Relaxed structures from a DFT study of these cases:
- tricarbonyl(cycloheptatriene)molybdenum adsorbed on a full inhibitor layer of aniline (bound by aniline → C6H6N* + ½ H2; 4.5 per nm²) on bare TiN(100)
- the reaction Mo(cht)(CO)3 → C10H7MoO3* + H* (by C-H scission, on the surface's metal atoms; Mo(cht)(CO)3 = tricarbonyl(cycloheptatriene)molybdenum) at a full inhibitor layer of aniline (bound by aniline → C6H6N* + ½ H2; 4.5 per nm²) on bare TiN(100)
- the reaction Mo(cht)(CO)3 → Mo(cht)(CO)2* + CO* (Mo(cht)(CO)3 = tricarbonyl(cycloheptatriene)molybdenum) at a full inhibitor layer of aniline (bound by aniline → C6H6N* + ½ H2; 4.5 per nm²) on bare TiN(100)
- the reaction [C6H6N]* + Mo(cht)(CO)3 → [C6H6N]Mo(cht)(CO)2* + CO (Mo(cht)(CO)3 = tricarbonyl(cycloheptatriene)molybdenum) at a full inhibitor layer of aniline (bound by aniline → C6H6N* + ½ H2; 4.5 per nm²) on bare TiN(100)
- tricarbonyl(cycloheptatriene)molybdenum adsorbed on a full inhibitor layer of aniline (bound by aniline → C6H6N* + ½ H2; 4.5 per nm²), less one molecule per cell, on bare TiN(100)
- the reaction [C6H6N]* + Mo(cht)(CO)3 → [C6H6N]Mo(cht)(CO)2* + CO (Mo(cht)(CO)3 = tricarbonyl(cycloheptatriene)molybdenum) at a full inhibitor layer of aniline (bound by aniline → C6H6N* + ½ H2; 4.5 per nm²), less one molecule per cell, on bare TiN(100)
- the reaction Mo(cht)(CO)3 → Mo(cht)(CO)2* + CO* (and then CO leaves to the gas; Mo(cht)(CO)3 = tricarbonyl(cycloheptatriene)molybdenum) at a full inhibitor layer of aniline (bound by aniline → C6H6N* + ½ H2; 4.5 per nm²), less one molecule per cell, on bare TiN(100)
- the reaction Mo(cht)(CO)3 → C10H7MoO3* + H* (by C-H scission, on the surface's metal atoms; Mo(cht)(CO)3 = tricarbonyl(cycloheptatriene)molybdenum) at a full inhibitor layer of aniline (bound by aniline → C6H6N* + ½ H2; 4.5 per nm²), less one molecule per cell, on bare TiN(100)

They can include metastable forms and reference structures, such as a clean host or a free molecule. Learned potentials proposed many of the starting structures, and made any amorphous part.

A slab (C52H50MoN87O3Ti80, net moment 0.8 μB), relaxed in r2SCAN+rVV10 with the first 80 atoms held:
273
Lattice="13.3585 0 0 0 13.3585 0 0 0 30" pbc="T T F"
N 0 0 6
N 6.679 0 6
Ti 4.676 0.668 6
Ti 11.355 0.668 6
N 2.672 1.336 6
N 9.351 1.336 6
Ti 0.668 2.004 6
Ti 7.347 2.004 6
N 5.343 2.672 6
N 12.023 2.672 6
Ti 3.34 3.34 6
Ti 10.019 3.34 6
N 1.336 4.008 6
N 8.015 4.008 6
Ti 6.011 4.676 6
Ti 12.691 4.676 6
N 4.008 5.343 6
N 10.687 5.343 6
Ti 2.004 6.011 6
Ti 8.683 6.011 6
N 0 6.679 6
N 6.679 6.679 6
Ti 4.676 7.347 6
Ti 11.355 7.347 6
N 2.672 8.015 6
N 9.351 8.015 6
Ti 0.668 8.683 6
Ti 7.347 8.683 6
N 5.343 9.351 6
N 12.023 9.351 6
Ti 3.34 10.019 6
Ti 10.019 10.019 6
N 1.336 10.687 6
N 8.015 10.687 6
Ti 6.011 11.355 6
Ti 12.691 11.355 6
N 4.008 12.023 6
N 10.687 12.023 6
Ti 2.004 12.691 6
Ti 8.683 12.691 6
Ti 0 0 8.112
Ti 6.679 0 8.112
N 4.676 0.668 8.112
N 11.355 0.668 8.112
Ti 2.672 1.336 8.112
Ti 9.351 1.336 8.112
N 0.668 2.004 8.112
N 7.347 2.004 8.112
Ti 5.343 2.672 8.112
Ti 12.023 2.672 8.112
N 3.34 3.34 8.112
N 10.019 3.34 8.112
Ti 1.336 4.008 8.112
Ti 8.015 4.008 8.112
N 6.011 4.676 8.112
N 12.691 4.676 8.112
Ti 4.008 5.343 8.112
Ti 10.687 5.343 8.112
N 2.004 6.011 8.112
N 8.683 6.011 8.112
Ti 0 6.679 8.112
Ti 6.679 6.679 8.112
N 4.676 7.347 8.112
N 11.355 7.347 8.112
Ti 2.672 8.015 8.112
Ti 9.351 8.015 8.112
N 0.668 8.683 8.112
N 7.347 8.683 8.112
Ti 5.343 9.351 8.112
Ti 12.023 9.351 8.112
N 3.34 10.019 8.112
N 10.019 10.019 8.112
Ti 1.336 10.687 8.112
Ti 8.015 10.687 8.112
N 6.011 11.355 8.112
N 12.691 11.355 8.112
Ti 4.008 12.023 8.112
Ti 10.687 12.023 8.112
N 2.004 12.691 8.112
N 8.683 12.691 8.112
N 13.354 0.006 10.244
Ti 11.351 0.63 10.243
Ti 4.684 0.653 10.226
N 2.674 1.333 10.248
N 9.355 1.329 10.243
Ti 0.672 2.021 10.216
Ti 7.355 1.996 10.231
N 5.343 2.676 10.241
Ti 3.323 3.345 10.226
Ti 10.004 3.354 10.236
N 1.341 4.012 10.247
Ti 6.057 4.693 10.226
Ti 12.721 4.688 10.233
N 4.011 5.345 10.244
Ti 1.966 6.015 10.223
Ti 8.648 5.994 10.224
Ti 4.702 7.335 10.222
Ti 11.38 7.325 10.222
N 2.68 8.012 10.245
N 9.359 8.015 10.243
Ti 0.671 8.678 10.22
Ti 7.349 8.679 10.23
N 5.339 9.359 10.239
N 12.012 9.354 10.239
Ti 3.314 10.033 10.235
Ti 9.995 10.069 10.227
Ti 6.055 11.366 10.229
Ti 12.703 11.359 10.231
N 4.009 12.021 10.248
N 10.686 12.023 10.238
Ti 1.979 12.686 10.231
Ti 8.666 12.674 10.235
N 6.678 0.005 10.258
N 12.017 2.672 10.256
N 8.021 3.997 10.258
N 10.688 5.341 10.25
N -0.001 6.683 10.253
N 6.682 6.686 10.26
N 1.332 10.683 10.253
N 8.016 10.681 10.258
Ti 9.347 1.335 12.243
Ti 5.345 2.663 12.222
Ti 4.018 5.351 12.236
Ti 2.668 8.014 12.245
Ti 9.349 8.019 12.214
Ti 5.353 9.344 12.223
Ti 12.028 9.356 12.223
N 4.643 0.672 12.324
N 11.348 0.673 12.346
Ti 2.645 1.361 12.284
N 0.661 2.001 12.256
N 7.347 1.995 12.315
Ti 12.054 2.657 12.271
N 3.368 3.343 12.338
N 10.038 3.331 12.347
N 6.011 4.68 12.335
N 12.683 4.677 12.337
Ti 10.693 5.331 12.263
N 2.019 6.029 12.338
N 8.702 6.016 12.334
N 4.661 7.353 12.34
N 11.342 7.363 12.324
N 0.667 8.661 12.282
N 7.357 8.677 12.325
N 6.001 11.35 12.329
N 12.683 11.353 12.322
Ti 3.985 12.031 12.25
N 2.008 12.68 12.321
N 8.681 12.7 12.331
Ti 13.353 13.345 12.301
Ti 1.395 4.055 12.421
N 3.346 10.023 12.366
N 10.021 10.007 12.356
Ti 10.693 12.025 12.446
Ti 8.034 3.992 12.514
Ti 6.664 6.675 12.511
Ti 13.321 6.703 12.521
Ti 1.343 10.674 12.477
Ti 6.647 13.339 12.488
Ti 8.037 10.671 12.562
H 10.808 12.023 14.216
H 9.604 1.77 14.418
H 10.606 6.475 14.371
N 0.991 10.462 14.441
N 6.464 0.103 14.464
N 7.982 3.913 14.483
N 1.444 4.077 14.496
H 4.788 4.912 14.476
N 13.273 6.704 14.507
N 6.677 6.831 14.509
N 7.917 10.738 14.512
H 3.307 9.135 14.57
H 0.746 4.79 14.698
H 0.065 10.82 14.655
H 7.327 11.551 14.716
H 7.072 0.858 14.776
H 7.481 4.73 14.824
H 7.341 7.536 14.824
H 9.961 9.025 14.772
H 4.954 11.264 14.792
C 0.061 0.206 14.918
C 1.439 0.461 14.937
C 1.908 1.764 14.89
C 0.993 2.855 14.852
H 0.806 6.961 14.928
H 2.971 1.98 14.954
H 13.034 12.558 14.98
H 2.131 12.99 14.975
C 12.527 1.278 15.083
C 12.968 2.583 15.076
H 11.475 1.059 15.209
H 12.278 3.409 15.228
C 11.059 5.992 15.234
C 9.015 1.881 15.328
C 2.6 8.888 15.358
C 1.358 9.556 15.395
C 5.455 13.283 15.382
C 8.237 3.041 15.503
C 5.007 5.326 15.457
C 12.441 6.145 15.454
C 4.713 12.086 15.464
C 6.006 6.313 15.59
C 9.449 9.265 15.702
C 8.385 10.189 15.675
H 9.17 5.409 16.025
H 9.686 0.012 16.114
H 5.7 1.877 16.249
C 10.235 5.435 16.203
C 5.165 0.938 16.319
C 9.14 0.926 16.33
H 3.558 4.077 16.402
H 3.968 7.597 16.373
C 2.993 8.062 16.406
C 0.504 9.274 16.483
H 12.869 9.712 16.491
C 3.807 11.888 16.505
C 4.341 4.812 16.559
H 3.293 10.937 16.579
C 12.95 5.671 16.682
H 11.916 12.3 16.746
C 7.715 3.264 16.798
H 0.656 5.756 16.869
C 6.316 6.739 16.902
H 10.733 8.034 16.891
C 9.903 8.731 16.901
C 7.804 10.547 16.914
H 6.981 11.256 16.917
H 7.153 4.172 16.985
H 7.085 7.495 17.039
C 4.245 0.74 17.33
C 10.755 4.957 17.398
H 0.832 12 17.352
C 3.573 12.883 17.444
C 2.168 7.857 17.504
C 0.91 8.46 17.522
C 8.554 1.137 17.571
C 12.124 5.083 17.624
C 7.88 2.335 17.805
C 4.661 5.245 17.842
C 12.096 12.011 17.774
H 4.048 1.541 18.035
C 5.655 6.21 17.998
O 0.852 2.243 18.102
H 10.108 4.501 18.136
C 9.305 9.077 18.109
C 8.25 9.989 18.1
C 0.112 11.808 18.14
H 10.044 12.233 18.116
H 2.492 7.219 18.316
H 0.23 8.279 18.349
H 2.872 12.731 18.254
H 8.627 0.396 18.357
H 12.556 4.709 18.546
C 0.251 1.421 18.639
C 10.982 11.986 18.596
H 4.142 4.841 18.702
H 7.452 2.532 18.781
H 5.92 6.561 18.989
H 9.657 8.645 19.037
H 7.765 10.269 19.03
H 1.712 11.347 19.426
C 0.634 11.442 19.378
Mo 12.584 0.065 19.643
C 11.281 1.527 19.83
O 10.565 2.427 19.942
C 10.895 11.724 20.002
H 9.915 11.862 20.442
C 13.31 11.225 20.605
C 11.936 11.413 20.88
C 0.086 0.849 21.248
H 0.583 11.041 21.465
H 11.657 11.323 21.924
O 0.574 1.317 22.178

A slab (C52H50MoN87O3Ti80), relaxed in r2SCAN+rVV10 with the first 80 atoms held:
273
Lattice="13.3585 0 0 0 13.3585 0 0 0 30" pbc="T T F"
N 0 0 6
N 6.679 0 6
Ti 4.676 0.668 6
Ti 11.355 0.668 6
N 2.672 1.336 6
N 9.351 1.336 6
Ti 0.668 2.004 6
Ti 7.347 2.004 6
N 5.343 2.672 6
N 12.023 2.672 6
Ti 3.34 3.34 6
Ti 10.019 3.34 6
N 1.336 4.008 6
N 8.015 4.008 6
Ti 6.011 4.676 6
Ti 12.691 4.676 6
N 4.008 5.343 6
N 10.687 5.343 6
Ti 2.004 6.011 6
Ti 8.683 6.011 6
N 0 6.679 6
N 6.679 6.679 6
Ti 4.676 7.347 6
Ti 11.355 7.347 6
N 2.672 8.015 6
N 9.351 8.015 6
Ti 0.668 8.683 6
Ti 7.347 8.683 6
N 5.343 9.351 6
N 12.023 9.351 6
Ti 3.34 10.019 6
Ti 10.019 10.019 6
N 1.336 10.687 6
N 8.015 10.687 6
Ti 6.011 11.355 6
Ti 12.691 11.355 6
N 4.008 12.023 6
N 10.687 12.023 6
Ti 2.004 12.691 6
Ti 8.683 12.691 6
Ti 0 0 8.112
Ti 6.679 0 8.112
N 4.676 0.668 8.112
N 11.355 0.668 8.112
Ti 2.672 1.336 8.112
Ti 9.351 1.336 8.112
N 0.668 2.004 8.112
N 7.347 2.004 8.112
Ti 5.343 2.672 8.112
Ti 12.023 2.672 8.112
N 3.34 3.34 8.112
N 10.019 3.34 8.112
Ti 1.336 4.008 8.112
Ti 8.015 4.008 8.112
N 6.011 4.676 8.112
N 12.691 4.676 8.112
Ti 4.008 5.343 8.112
Ti 10.687 5.343 8.112
N 2.004 6.011 8.112
N 8.683 6.011 8.112
Ti 0 6.679 8.112
Ti 6.679 6.679 8.112
N 4.676 7.347 8.112
N 11.355 7.347 8.112
Ti 2.672 8.015 8.112
Ti 9.351 8.015 8.112
N 0.668 8.683 8.112
N 7.347 8.683 8.112
Ti 5.343 9.351 8.112
Ti 12.023 9.351 8.112
N 3.34 10.019 8.112
N 10.019 10.019 8.112
Ti 1.336 10.687 8.112
Ti 8.015 10.687 8.112
N 6.011 11.355 8.112
N 12.691 11.355 8.112
Ti 4.008 12.023 8.112
Ti 10.687 12.023 8.112
N 2.004 12.691 8.112
N 8.683 12.691 8.112
N 0 0.003 10.245
Ti 4.684 0.663 10.232
Ti 11.351 0.655 10.233
N 9.352 1.331 10.23
Ti 0.689 2.015 10.218
Ti 7.351 1.993 10.231
N 5.343 2.682 10.246
N 12.016 2.676 10.234
Ti 9.987 3.365 10.223
Ti 12.714 4.688 10.222
N 10.681 5.346 10.237
Ti 1.978 6.005 10.237
Ti 8.641 6.001 10.226
Ti 4.699 7.313 10.225
Ti 11.383 7.326 10.213
N 2.682 8.007 10.237
N 9.358 8.01 10.241
Ti 0.675 8.677 10.218
Ti 7.345 8.677 10.221
N 12.017 9.349 10.231
N 5.335 9.357 10.24
Ti 3.304 10.034 10.228
Ti 9.986 10.042 10.223
Ti 12.735 11.341 10.223
Ti 6.054 11.373 10.234
N 4.013 12.023 10.249
N 10.691 12.02 10.245
Ti 1.992 12.683 10.233
Ti 8.65 12.68 10.214
N 6.675 0.005 10.261
N 2.68 1.339 10.251
Ti 3.327 3.368 10.252
N 1.336 4.009 10.257
N 8.012 4.001 10.263
Ti 6.045 4.696 10.25
N 4.009 5.343 10.265
N 0.003 6.682 10.251
N 6.678 6.682 10.276
N 1.338 10.682 10.257
N 8.014 10.682 10.251
Ti 9.352 1.323 12.226
Ti 5.354 2.668 12.232
Ti 12.015 2.655 12.209
Ti 2.657 8.017 12.228
Ti 9.352 8.015 12.222
Ti 5.347 9.346 12.212
Ti 12.04 9.339 12.214
Ti 3.988 12.035 12.243
Ti 10.698 12.027 12.245
N 4.654 0.672 12.337
Ti 2.664 1.355 12.291
N 0.651 1.989 12.278
N 7.353 1.99 12.304
N 10.036 3.335 12.328
N 3.349 3.351 12.348
N 12.669 4.667 12.32
Ti 10.694 5.366 12.253
N 8.694 6.014 12.325
N 4.662 7.365 12.316
N 11.348 7.359 12.301
N 0.675 8.675 12.288
N 7.356 8.693 12.274
N 10.026 10.002 12.318
N 8.709 12.693 12.312
Ti 0.001 13.355 12.251
N 11.358 0.667 12.381
Ti 1.319 4.021 12.4
N 6.03 4.689 12.391
Ti 4.007 5.356 12.362
N 1.993 6.02 12.359
N 3.35 10.02 12.351
N 6.011 11.352 12.369
N 12.684 11.35 12.365
N 2 12.695 12.352
Ti 8.053 3.982 12.524
Ti 13.347 6.667 12.513
Ti 1.347 10.66 12.528
Ti 8.053 10.687 12.518
Ti 6.661 13.351 12.522
Ti 6.675 6.675 12.586
H 9.925 1.801 14.247
H 10.758 10.597 14.312
H 11.025 5.207 14.414
H 7.146 8.156 14.36
H 3.146 8.579 14.379
N 6.66 0.244 14.491
H 3.286 2.55 14.486
N 0.927 3.67 14.548
N 8.098 3.807 14.51
O 4.012 5.451 14.489
N 13.192 6.809 14.47
N 6.762 7.222 14.512
N 1.254 10.511 14.515
N 8.095 10.708 14.502
H 7.221 1.057 14.735
H 5.175 11.365 14.669
H 13.335 3.951 14.784
C 2.511 1.9 14.879
H 7.501 4.52 14.918
H 0.624 7.276 14.912
H 7.157 10.87 14.863
H 0.622 11.222 14.867
C 1.17 2.382 14.963
C 10.931 6.11 15.031
C 9.537 1.97 15.247
C 3.323 4.917 15.324
C 12.068 6.913 15.254
C 10.39 10.901 15.283
H 3.865 0.322 15.395
C 2.834 0.639 15.399
C 0.169 1.485 15.415
C 2.733 8.766 15.368
H 12.498 1.825 15.454
C 8.674 3.054 15.505
C 9.002 10.935 15.508
H 8.928 5.655 15.585
C 1.783 9.791 15.555
C 5.332 11.889 15.609
C 6.095 13.077 15.621
C 9.782 6.273 15.794
C 0.52 0.243 15.895
C 6.533 7.131 15.867
C 1.863 13.184 15.929
H 10.653 0.312 16.005
H 6.058 5.027 15.97
H 12.344 10.984 16.091
H 4.027 7.316 16.246
H 6.838 9.234 16.157
C 10.033 1.164 16.263
C 12.004 7.836 16.312
C 11.293 11.102 16.312
H 13.095 12.962 16.289
C 3.289 8.08 16.439
H 2.145 12.232 16.353
Mo 2.239 3.945 16.47
C 6.24 5.933 16.536
H 12.876 8.446 16.515
C 6.636 8.296 16.657
H 4.216 10.456 16.734
C 9.751 7.173 16.845
C 8.583 11.196 16.832
C 4.776 11.381 16.775
C 6.245 0.373 16.863
H 6.832 1.284 16.9
C 8.423 3.327 16.87
C 1.415 10.056 16.896
C 11.918 4.073 16.974
H 7.82 4.186 17.123
C 1.289 5.505 17.119
C 10.88 7.941 17.107
H 0.678 10.823 17.1
H 7.523 11.231 17.055
H 8.869 7.259 17.463
C 9.744 1.439 17.592
O 0.683 6.363 17.598
C 10.868 11.376 17.604
C 2.938 8.393 17.745
H 3.024 1.392 17.757
H 4.627 3.217 17.832
C 9.496 11.415 17.847
C 8.951 2.546 17.88
O 11.517 4.489 17.942
C 6.175 5.899 17.924
H 10.876 8.647 17.929
C 6.511 8.265 18.031
C 1.986 9.381 17.961
C 4.938 12.04 17.988
C 5.673 13.225 18.016
C 3.606 3.417 18.142
C 2.679 2.332 18.176
H 3.893 5.505 18.196
H 0.761 1.519 18.271
H 10.136 0.809 18.379
C 3.166 4.74 18.44
H 6.013 4.949 18.42
H 11.582 11.525 18.407
C 1.339 2.399 18.534
H 3.401 7.872 18.573
H 6.596 9.19 18.591
C 6.308 7.053 18.687
H 9.127 11.618 18.847
H 8.74 2.809 18.911
H 4.493 11.638 18.891
H 5.807 0.402 18.95
H 1.679 9.633 18.97
C 0.67 3.297 19.451
H 13.03 2.973 19.731
C 2.395 5.127 19.693
H 2.202 6.205 19.663
H 6.247 7.008 19.768
C 1.108 4.442 19.994
H 3.094 4.99 20.533
H 0.446 4.963 20.679

A slab (C51H50MoN87O2Ti80), relaxed in r2SCAN+rVV10 with the first 80 atoms held:
271
Lattice="13.3585 0 0 0 13.3585 0 0 0 30" pbc="T T F"
N 0 0 6
N 6.679 0 6
Ti 4.676 0.668 6
Ti 11.355 0.668 6
N 2.672 1.336 6
N 9.351 1.336 6
Ti 0.668 2.004 6
Ti 7.347 2.004 6
N 5.343 2.672 6
N 12.023 2.672 6
Ti 3.34 3.34 6
Ti 10.019 3.34 6
N 1.336 4.008 6
N 8.015 4.008 6
Ti 6.011 4.676 6
Ti 12.691 4.676 6
N 4.008 5.343 6
N 10.687 5.343 6
Ti 2.004 6.011 6
Ti 8.683 6.011 6
N 0 6.679 6
N 6.679 6.679 6
Ti 4.676 7.347 6
Ti 11.355 7.347 6
N 2.672 8.015 6
N 9.351 8.015 6
Ti 0.668 8.683 6
Ti 7.347 8.683 6
N 5.343 9.351 6
N 12.023 9.351 6
Ti 3.34 10.019 6
Ti 10.019 10.019 6
N 1.336 10.687 6
N 8.015 10.687 6
Ti 6.011 11.355 6
Ti 12.691 11.355 6
N 4.008 12.023 6
N 10.687 12.023 6
Ti 2.004 12.691 6
Ti 8.683 12.691 6
Ti 0 0 8.112
Ti 6.679 0 8.112
N 4.676 0.668 8.112
N 11.355 0.668 8.112
Ti 2.672 1.336 8.112
Ti 9.351 1.336 8.112
N 0.668 2.004 8.112
N 7.347 2.004 8.112
Ti 5.343 2.672 8.112
Ti 12.023 2.672 8.112
N 3.34 3.34 8.112
N 10.019 3.34 8.112
Ti 1.336 4.008 8.112
Ti 8.015 4.008 8.112
N 6.011 4.676 8.112
N 12.691 4.676 8.112
Ti 4.008 5.343 8.112
Ti 10.687 5.343 8.112
N 2.004 6.011 8.112
N 8.683 6.011 8.112
Ti 0 6.679 8.112
Ti 6.679 6.679 8.112
N 4.676 7.347 8.112
N 11.355 7.347 8.112
Ti 2.672 8.015 8.112
Ti 9.351 8.015 8.112
N 0.668 8.683 8.112
N 7.347 8.683 8.112
Ti 5.343 9.351 8.112
Ti 12.023 9.351 8.112
N 3.34 10.019 8.112
N 10.019 10.019 8.112
Ti 1.336 10.687 8.112
Ti 8.015 10.687 8.112
N 6.011 11.355 8.112
N 12.691 11.355 8.112
Ti 4.008 12.023 8.112
Ti 10.687 12.023 8.112
N 2.004 12.691 8.112
N 8.683 12.691 8.112
N 0 0.002 10.244
Ti 4.686 0.663 10.232
Ti 11.35 0.653 10.232
N 9.351 1.33 10.229
Ti 0.688 2.015 10.216
Ti 7.351 1.993 10.231
N 5.342 2.682 10.246
N 12.016 2.675 10.232
Ti 9.986 3.363 10.223
Ti 12.713 4.689 10.221
N 10.68 5.346 10.242
Ti 1.98 6.005 10.234
Ti 8.64 5.999 10.226
N 0.003 6.683 10.249
Ti 4.7 7.311 10.227
Ti 11.381 7.327 10.211
N 2.683 8.008 10.237
N 9.357 8.009 10.241
Ti 0.676 8.679 10.216
Ti 7.344 8.677 10.221
N 12.017 9.349 10.232
N 5.336 9.356 10.241
Ti 3.306 10.035 10.228
Ti 9.986 10.043 10.223
Ti 12.734 11.341 10.223
Ti 6.053 11.373 10.235
N 4.014 12.023 10.249
N 10.691 12.02 10.245
Ti 1.992 12.681 10.232
Ti 8.65 12.678 10.215
N 6.675 0.005 10.261
N 2.681 1.339 10.252
Ti 3.329 3.371 10.251
N 1.336 4.009 10.255
N 8.011 4 10.264
Ti 6.044 4.695 10.252
N 4.01 5.344 10.268
N 6.679 6.681 10.276
N 1.339 10.683 10.257
N 8.013 10.682 10.252
Ti 9.352 1.321 12.224
Ti 5.352 2.668 12.233
Ti 12.015 2.652 12.204
Ti 2.66 8.018 12.227
Ti 9.353 8.016 12.22
Ti 5.348 9.346 12.214
Ti 12.039 9.34 12.214
Ti 3.989 12.036 12.243
Ti 10.697 12.027 12.247
Ti 0.003 13.355 12.247
N 4.654 0.673 12.337
Ti 2.665 1.357 12.284
N 0.652 1.988 12.28
N 7.353 1.989 12.303
N 3.346 3.35 12.348
N 10.036 3.334 12.329
N 12.667 4.671 12.318
Ti 10.692 5.363 12.26
N 8.696 6.01 12.325
N 4.663 7.365 12.322
N 11.341 7.357 12.295
N 0.678 8.681 12.285
N 7.356 8.692 12.278
N 3.352 10.02 12.35
N 10.026 10 12.318
N 8.709 12.69 12.315
N 11.359 0.666 12.381
Ti 1.316 4.024 12.391
N 6.029 4.687 12.395
Ti 4.005 5.356 12.374
N 1.993 6.021 12.351
N 6.011 11.352 12.37
N 12.686 11.35 12.365
N 2.002 12.698 12.353
Ti 8.052 3.977 12.531
Ti 13.348 6.671 12.498
Ti 1.349 10.661 12.529
Ti 8.051 10.686 12.519
Ti 6.661 13.352 12.526
Ti 6.678 6.673 12.584
H 9.914 1.779 14.243
H 10.757 10.689 14.284
N 13.185 6.887 14.44
H 7.201 8.124 14.399
H 3.151 8.587 14.398
N 6.672 0.253 14.493
H 3.29 2.656 14.535
N 0.881 3.689 14.531
N 8.097 3.792 14.516
H 11.158 5.121 14.499
O 3.968 5.429 14.494
N 6.795 7.195 14.513
N 1.273 10.533 14.518
N 8.094 10.693 14.507
H 7.237 1.064 14.731
H 13.259 3.91 14.698
H 5.159 11.395 14.677
H 0.572 7.451 14.845
C 2.536 1.991 14.934
H 7.526 4.525 14.926
H 7.154 10.801 14.883
H 0.655 11.259 14.867
C 1.178 2.414 14.969
C 11.005 6.034 15.088
C 9.558 1.972 15.249
C 12.05 6.968 15.211
C 10.388 10.993 15.255
C 0.208 1.49 15.426
C 3.253 4.971 15.355
C 2.752 8.796 15.388
H 3.941 0.464 15.47
C 2.899 0.743 15.458
H 12.525 1.798 15.461
C 8.684 3.045 15.509
C 9.003 10.962 15.5
C 1.804 9.825 15.566
C 5.35 11.901 15.62
C 6.134 13.075 15.631
H 5.967 4.969 15.838
H 9.09 5.414 15.774
C 0.595 0.266 15.924
C 9.877 6.133 15.892
C 6.536 7.05 15.857
H 10.733 0.358 16.005
H 12.348 11.152 16.034
C 1.948 13.247 15.966
C 11.895 7.996 16.155
C 10.107 1.203 16.265
H 4.049 7.356 16.284
H 12.698 8.714 16.265
H 6.959 9.116 16.266
C 11.296 11.226 16.273
H 13.187 12.971 16.327
H 2.252 12.3 16.386
Mo 2.044 4.105 16.47
C 6.159 5.838 16.454
C 3.316 8.129 16.467
C 6.674 8.169 16.707
H 4.246 10.467 16.755
C 8.593 11.202 16.832
C 4.822 11.382 16.794
C 6.331 0.347 16.878
H 6.934 1.248 16.913
C 8.451 3.327 16.875
C 9.768 7.121 16.855
C 1.436 10.105 16.903
C 1.159 5.745 16.999
C 10.788 8.056 16.978
H 7.814 4.162 17.131
H 0.693 10.87 17.096
H 7.537 11.186 17.071
O 0.598 6.657 17.428
H 8.903 7.157 17.501
C 9.862 1.506 17.597
C 10.881 11.476 17.572
H 10.715 8.847 17.715
C 6.007 5.744 17.83
C 2.971 8.463 17.77
C 9.511 11.46 17.834
H 2.265 1.531 17.856
C 9.039 2.591 17.887
H -0.001 2.028 18.039
C 2.014 9.449 17.975
C 5.029 12.017 18.013
C 5.784 13.19 18.039
H 4.11 3.094 18.136
C 6.483 8.077 18.071
C 2.019 2.521 18.229
C 3.101 3.455 18.311
H 5.758 4.782 18.265
H 10.299 0.907 18.385
C 0.668 2.807 18.389
H 3.682 5.484 18.384
H 11.599 11.652 18.365
C 2.83 4.832 18.542
H 3.439 7.956 18.603
C 6.166 6.853 18.655
H 6.597 8.967 18.682
H 9.148 11.647 18.839
H 8.841 2.864 18.917
H 4.605 11.606 18.921
H 5.957 0.347 18.978
H 1.708 9.712 18.981
C 0.013 3.826 19.181
H 12.299 3.68 19.285
H 1.955 6.448 19.633
C 1.962 5.354 19.68
H 6.038 6.764 19.727
C 0.546 4.899 19.782
H 13.24 5.549 20.343
H 2.497 5.113 20.61
